Computed values

compound; space group; system; theory; remark; result
SiO2-covered Si(111); -; "O atom (bonded to 2 Si at 1.63 to 1.64 Å with an angle of 150°; 0.0 Å from the defect's centre; 4.2 Å into the amorphous SiO2 from the interface) at an O dangling bond (backed by one Si) (charge 0; spin moment 1 μB; 4.2 Å into the amorphous SiO2 from the interface) in a stack"; PBEsol ΔSCF on HSE06 geometries; "atoms' shifts narrowly missed their lab check; one small model of the interface; the mean of any spin-split line; atoms move off their sites; the defect has rebonded away from its first site"; ΔE_B(O 1s) referenced to the average line position inside the a-SiO2 layer without the defect -0.14 eV
loss of one H atom from adsorbed Hf(NH2)Br2 to the Hf/N-terminated HfN(100) surface, leaving Hf(NH)Br2* and H*; -; -; harmonic transition-state theory on r2SCAN+rVV10//rev-vdW-DF2; "the same calculation in rev-vdW-DF2 missed its lab check on barriers; the barrier may be too low, as DFT didn't follow the whole path"; "log10 of the forward rate coefficient in s⁻¹ at 200 °C 7.2; log10 of the forward rate coefficient in s⁻¹ at 300 °C 8.2; log10 of the forward rate coefficient in s⁻¹ at 400 °C 8.9; log₁₀(k_−1/s⁻¹), reverse step, per site with θ = 1 for each reacting adsorbate, T = 300 °C 2.5"
β-Si3N4(0001) passivated by 6.0 NH2 and 6.0 NH per nm²; -; etch step (*N)2(*NH)Si(NH2) + HF(g) + MeOH(g) → (*N)2(*NH)SiF + CH3OH(g) + NH3(g) (HF replacing NH2, with MeOH as the proton's relay), 1.50 nm² surface cell; RPBE//r2SCAN+rVV10; "not checked against measurements; a proton is already shared or passed in the adsorbed state; other bonds change too"; co-adsorption energy of both molecules before reaction (negative if bound) -0.71 eV
gas-phase OA reaction Rh(C2H4)2(acac) + SiH2Cl2 → Rh(SiH2Cl)(C2H4)2(acac)Cl; -; acac: acetylacetonate; r2SCAN-D4//ωB97X-D3(BJ); "the same calculation in ωB97M-V missed its lab check on activation energies; part of the path wasn't followed, so the barrier may be higher"; ΔH‡(298 K) relative to separated reactants on the singlet surface 52.2 kJ mol⁻¹
O4SiZr; No. 141; interstitial H, charge 0, spin 1/2, about C1 symmetry, nucleus: O with 1 Si at 1.61 Å and 2 Zr at 2.19 Å, 2.19 Å from the atom with the most spin; PBEsol on HSE06 geometries; this charge is never the stable one; "isotropic ¹⁷O hyperfine constant A_iso 5.43 MHz; anisotropic ¹⁷O hyperfine coupling constant b (A∥ = a + 2b) -0.93 MHz; net spin within the atom's Voronoi cell 0.032 electrons"
polar orthorhombic (Pca21) ZrO2 with Sc on 6.25% of the cation sites and H on 3.12% of the anion sites; -; σ = 0, single SQS configuration, Zr30Sc2O62H2; hybrid DFT (HSE06); not checked against measurements; "bulk modulus K (VRH) 204 GPa; modulus of rigidity (Hill average) 105 GPa"
HF-induced Si–Si bond scission in the silicon model cluster Si(OH)3–SiH(SiH3)2 in the aqueous phase; -; associative pathway, 3 additional explicit waters, etchant concentration 1 mol/L; ωB97M-V/SMD//B3LYP-D4; this method missed its lab check; "gas-phase electronic contribution to the activation free energy at 25 °C 13.9 kJ mol⁻¹; continuum solvation contribution to the Gibbs energy of activation at 25 °C -18.7 kJ mol⁻¹; ΔZPVE term in ΔG‡ (25 °C) 11.9 kJ mol⁻¹; thermal enthalpy contribution to the Gibbs free energy of activation at 25 °C -2.3 kJ mol⁻¹; −TΔS‡ at 25 °C 56.2 kJ mol⁻¹"
the reactant complex of the gas-phase oxidative addition IrCl(CO)2 + CH3CH2I → Ir(C2H5)ClI(CO)2; -; singlet; r2SCAN-D4//ωB97X-D3(BJ); not checked against measurements; enthalpy minus the summed enthalpies of the isolated reactants, all at 298 K -91.7 kJ mol⁻¹
fluorite CaF2; -; substitutional Zr on the Ca site; DD-RSH-CAM; -; "r_min(Zr–F), charge state q = -2 2.36 angstrom; displacement of Zr from the lattice site in charge state -2 0.26 angstrom"
RuCl2(CO)3 on RuAl(100) with Al termination and an H precoverage of 13.0 per nm²; -; surface cell area 1.07 nm²; optB88-vdW//rev-vdW-DF2; "the same calculation in rev-vdW-DF2 missed its lab check on clean surfaces; the layer rearranges into a higher form than its reference, and a lower one may exist; it may split as it lands"; E_ads (negative if bound) -4.85 eV
B3 (zinc blende) GaN with 2.08% of the anion sites substituted by P; -; Ga48PN47 supercell, zero stress; DFT (PBEsol); not checked against measurements; E − E_wz 9.4 meV per formula unit
Si-I; -; complex of a substitutional Al impurity and a substitutional Pt impurity, M_tot = 0 μ_B at q = +1, M_tot = 1 μ_B at q = 0; hybrid DFT (HSE06); such values missed their lab check; "PL FWHM (0 K, electron capture, initial charge +1) 0.10 eV; PL FWHM (0 K, hole capture, initial charge 0) 0.09 eV"
Ta4N5; I4/m; F trapped at a vacancy of Ta, F next to 2 Ta and 3 N, including the vacancy's formation, F taken from HF with release of H2, removed Ta referred to the pure element; PBEsol on rescaled r2SCAN geometries; not checked against measurements; "dissolution energy neglecting zero-point vibrations 5.26 eV; ΔE_sol (with r2SCAN ZPE correction) 5.22 eV"
amorphous phase of In-Ga-Zn-O with 5:1:6 cation stoichiometry; -; "In atom (with a share of the trapped electrons; neighbours O at 2.10, 2.15, 2.18 and 2.58 Å; nearest metal Zn at 2.65 Å; 4.13 Å from the defect) at interstitial H (charge -1; as a hydroxyl; nearest metals Zn at 2.5 Å, Zn at 2.6 Å, Ga at 2.6 Å, Zn at 2.7 Å and Zn at 3.0 Å)"; HSE06 on r2SCAN geometries; "such values missed their lab check, which had only other elements; a learned potential made the glass; it may ionize in a larger cell; metals trap two of the electrons, and in HSE06 such forms are almost never as stable as charge +1; includes a lasting rearrangement of the glass"; "¹¹⁵In NQCC (C_Q) -297 MHz; η (EFG) 0.65"
single Ti adatom at a type-A step edge (square microfacet) of Pt(111); -; -; DFT (PBEsol); the same calculation in r2SCAN+rVV10 missed its lab check on barriers; "hop barrier on the terrace at the top of the step 0.238 eV; migration barrier along the step bottom, by hopping 0.878 eV; activation energy for hopping down over the step edge, starting at the upper edge 0.842 eV; Ehrlich-Schwoebel (ES) barrier, hopping mechanism, as descent saddle minus terrace saddle 0.622 eV; step-edge exchange barrier for downward transport, referenced to the adatom at the upper edge 0.197 eV; step-edge (Ehrlich–Schwoebel) barrier for interlayer exchange, descent saddle minus terrace saddle -0.023 eV"
hydroxylated monoclinic HfO2(001), with 7.6 bridging OH per nm²; -; "B atom (in B2H6; bonded to 4 H) of reacted B2H6 (rearranged), coverage 0.95 per nm²"; HSE06 ΔSCF on r2SCAN+rVV10 geometries; "its lab check passed, but had no case like this; other products may be lower"; B 1s core ionization energy (relative to the vacuum level of the surface with no adsorbate, calibrated using one experimental peak) 193.49 eV
(11-21)[1-100] symmetric tilt boundary in hexagonal close-packed Ru; -; loaded normal to the GB at 0 K, lateral dimensions fixed, 40-site bicrystal, minimum width 4.7 Å, GB spacing 13 Å, 450 eV cutoff, strain relative to the clean bicrystal length, tension positive; RPBE; -; "normal stress at 0% strain -0.2 GPa; normal stress at 3% strain 13.0 GPa; normal stress at 6% strain 22.6 GPa; normal stress at 9% strain 28.9 GPa; normal stress at 12% strain 31.2 GPa; normal stress at 12.75% strain 30.7 GPa"
rearranged configuration of a-Al2O3 with surface OH after HCl adsorption at 0.9 molecules/nm²; -; removal of one surface atom as H2O(g), 1.11 nm² surface cell; rev-vdW-DF2//r2SCAN+rVV10; "not checked against measurements; a rebuilt layer, which a real surface needn't reach; an upper bound; one patch of a glass that a learned potential made"; removal energy at the easiest site found, with any ligands taken from the surface 1.12 eV
the aqueous cleavage of the Si-O bond of SiF3-OPO(OH)2 (a cluster model of phosphosilicate glass) by water; -; 3 further explicit waters, in pure water, associative path; ωB97M-V/SMD//B3LYP-D4; "this method missed its lab check; the change with temperature is unreliable"; "Gibbs free energy of activation ΔG‡ at 80 °C for the greatest climb from the reactants or any previously reached minimum 21.4 kJ mol⁻¹; log10 of the per-bond transition state theory rate in s⁻¹ at 80 °C in pure H2O 9.7"
the aqueous equilibrium [Zr(OH)4(H2O)2] + C3H7NO2 ⇌ [Zr(C3H7NO2)(OH)4(H2O)] + H2O; -; ligand, in any protonation state: β-alaninate; r2SCAN-D4/SMD//B3LYP-D4 with 12 explicit outer waters; not checked against measurements, and ωB97M-V/SMD's mean absolute error on binding constants is 2.5 log units; logarithm of the equilibrium constant (log_10 K) at 25 °C 3.4
zincite (OZn); -; substitutional Tc on the Zn site, charge +3, spin 1, about C3v symmetry, nucleus: Tc with 5 O at 1.83 to 2.11 Å, part of the defect and with the most spin; PBEsol on HSE06 geometries; "transition-metal guests' couplings missed their lab check; the orbital term is left out, and may be large"; "a_iso for technetium-99 -217 MHz; ⁹⁹Tc dipolar hyperfine constant b (A∥ = a + 2b) 58.3 MHz"
hydroxylated (101) face of α-cristobalite SiO2 with 4.9 OH nm⁻² present as single silanols; -; "band of the C-C stretch of CH3 bonded to C (mixed with the rock of CH3 bonded to C; the higher in wavenumber of 2 such; 2 modes per cell) at the reacting site after the step O-SiMe3* + [AlMe2(OiPr)]2 → O-Al2Me3(OiPr)2* + SiMe4 (earlier: SiMe3(NMe2) binds at O-H and loses NMe2 as HNMe2), cell area 1.6 nm²"; rev-vdW-DF2; "not checked against measurements; the product may have lower forms"; out-of-plane IR intensity per cell 16 km/mol
first transition state in the aqueous cleavage of the Si-H bond of Si(SiH3)2F-H (a cluster model of silicon) by water (helped by H3PO4); -; "3 further explicit waters, etchant at 1 mol/L, associative path; at this point: Si-O forms"; ωB97M-V/SMD//B3LYP-D4; -; "Si-H Wiberg bond order (bond to the leaving group) 0.80; partial charge on the central Si from IAO population analysis 0.81 e; IAO charge on the leaving H -0.23 e; Wiberg index of the developing Si···O bond 0.38"
hafnium zirconium oxide HfZrO4; No. 4; substitutional Pt on the Zr site, ordered alloy; hybrid DFT (HSE06); -; "r_min(Pt–O), charge state q = -1 2.02 angstrom; displacement of Pt from the lattice site in charge state -1 0.32 angstrom; r_min(Pt–O), charge state q = -2 1.97 angstrom; displacement of Pt from the lattice site in charge state -2 0.89 angstrom; r_min(Pt–O), charge state q = -4 2.01 angstrom; displacement of Pt from the lattice site in charge state -4 1.26 angstrom"